Computed values

formula; symmetry; method; remark; result
BaSrPd10; Pmmm; r2SCAN meta-GGA; -; "unscreened Drude plasma energy 4.21 eV; lowest unscreened intraband plasma energy over electric-field directions 3.75 eV; first (lowest) plasmon energy 7.40 eV; plasmonic quality factor −ε1/ε2 at 633 nm 0.47; solar energy absorption of an opaque layer 38 %; light transmittance τv of a 10 nm layer 28 %"
Co4PtGa5; P4/mmm, tetragonal; r2SCAN meta-GGA; -; "4p-projected electron count per Ga site in the occupied bands 2.3; Ga 4p-band center vs. EF (occupied states) -4.81 eV"
HfCoRhCu; Pmmm, orthorhombic; r2SCAN meta-GGA; -; "modulus of rigidity (G) 91.4 GPa; E-modulus 236 GPa; Poisson coefficient 0.29; ρ 12.1 g cm⁻³; K 185 GPa; elastic anisotropy index Aᵁ 0.70"
HfZr2C2; Immm, orthorhombic; r2SCAN meta-GGA; -; "small-sphere absorption in water over the 400–700 nm range 16 μm²/μm³; small-sphere absorption in water over the 700–1350 nm range 7.3 μm²/μm³"
Ag3S2; Fdd2, orthorhombic; r2SCAN meta-GGA; -; "lightness (L*) 56; a* value 12; color parameter b* 7; chroma C* 14"
BaSiO3; P-1; r2SCAN meta-GGA; -; "elastic constant C11 113 GPa; elastic constant C12 43.3 GPa; elastic constant C13 35.7 GPa; elastic constant C22 118 GPa; elastic constant C23 44.9 GPa; elastic constant C33 128 GPa"
C4H5AgN2; P21/c, monoclinic; r²SCAN+rVV10; -; effective mass of electrons 2.00 mₑ
Mg8Rh4B; Fd-3m, cubic; r2SCAN meta-GGA; -; "Im ε_inter at ħω = 0.5 eV 89; Im ε_inter at ħω = 0.75 eV 54; Im ε_inter at ħω = 1 eV 24; Im ε_inter at ħω = 1.25 eV 18; Im ε_inter at ħω = 1.5 eV 21; Im ε_inter at ħω = 2 eV 17"
Tl3TiF6; Immm, orthorhombic; r²SCAN+U; -; "electron effective mass along the c axis 0.60 mₑ; me* along a 0.62 mₑ; conduction-band effective mass along b 0.98 mₑ"
Pm2TbYN4; P2/m, monoclinic; r2SCAN meta-GGA; -; energy separation ΔE to the next valence band 0.00 eV
Ti2NiPdGe2; Pm, monoclinic; r2SCAN meta-GGA; -; "4s-projected electron count per Ge site in the occupied bands 1.4; centre of gravity of the occupied Ge 4s states with respect to the top of the valence band -8.92 eV; 4p-projected electron count per Ge site in the occupied bands 3.3; centre of gravity of the occupied Ge 4p states with respect to the top of the valence band -2.91 eV"
Ag2BiCuF8; P-1; HSE06 hybrid DFT; -; calculated spin-resolved band gap (one channel) 4.29 eV
BaAg2CuV2O8; P-1, triclinic; r²SCAN shifted to the HSE06 gap; -; "refractive index extrapolated to infinite wavelength 2.09; ε_inf 4.38; refractive index at 589 nm 2.16; optical birefringence (λ → ∞) 0.057; optical birefringence at 589 nm 0.065; νd 22"
C13H13N3OS; P21, monoclinic; r²SCAN+rVV10; -; "average Bader volume of C 10.1 Å3; average Bader volume of H 5.3 Å3; average Bader volume of O 17.1 Å3; average Bader volume of N 13.5 Å3; average Bader volume of S 31.5 Å3"
NaPbYF6; P42nm; HSE06 hybrid DFT; -; "calculated minimum direct band gap 6.59 eV; calculated band gap including spin-orbit coupling 6.04 eV; calculated smallest direct gap including spin–orbit coupling (SOC) 6.04 eV"
C19H15NO2S; P-1, triclinic; r²SCAN+rVV10; -; cell volume per atom 9.7 A^3/atom
CaYCuTe2Se; Cmcm, orthorhombic; r²SCAN+rVV10; -; "elastic constant C44 16.8 GPa; elastic constant C55 25.4 GPa; elastic constant C66 38.8 GPa"
cesium hexatantalate (Cs8Ta6O19); I4/m, tetragonal; r2SCAN meta-GGA; -; "Ta–O nearest-neighbor distance 1.81 Å; Cs–O nearest-neighbor distance 2.92 Å"
Os2O3F7; P21/c, monoclinic; r²SCAN+rVV10; -; total ms (with SOC) 1.45 μB per formula unit
Rb4BeH6; Cm, monoclinic; r²SCAN shifted to the HSE06 gap; -; "refractive index at 13° from [001] at a wavelength of 589 nm 1.63; index of refraction for b-polarized light (589 nm) 1.64; refractive index n at 16° from [100] (λ = 589 nm) 1.65"
Sc3AuGa3; Imm2, orthorhombic; r2SCAN meta-GGA; metallic, and in good metals electrons carry most of the heat; "Pugh's ratio B/G 1.76; speed of longitudinal sound waves 4.85 km s⁻¹; sound velocity vT (shear mode) 2.75 km s⁻¹; mean sound velocity vm 3.06 km s⁻¹; ΘD 342 K; minimum lattice thermal conductivity 0.81 W m⁻¹ K⁻¹"
Rb2WI6; I4/m; r²SCAN+U+rVV10; -; "m* of holes parallel to the (001) plane 0.86 mₑ; effective hole mass along the crystallographic c axis 2.5 mₑ"
Y8CAs3S3; R-3m; r2SCAN meta-GGA; -; "small-sphere absorption in water over the 400–700 nm range 12 μm²/μm³; small-sphere absorption in water over the 700–1350 nm range 19 μm²/μm³"
ErPt2Si; Pnma, orthorhombic; r2SCAN meta-GGA; metallic, and in good metals electrons carry most of the heat; "Pugh's ratio B/G 2.70; speed of longitudinal sound waves 4.17 km s⁻¹; sound velocity vT (shear mode) 2.07 km s⁻¹; mean sound velocity vm 2.33 km s⁻¹; ΘD 269 K; minimum lattice thermal conductivity 0.70 W m⁻¹ K⁻¹"